First-principles data

Crystal  Symmetry  Method  Rigidity modulus [GPa]  E-modulus [GPa]
Al$_{18}$Hf$_3$MgZn$_2$  #25  r2SCAN meta-GGA  60  150
As$_6$CrGdIn$_{16}$Se$_{36}$  #1  r2SCAN+rVV10  12  31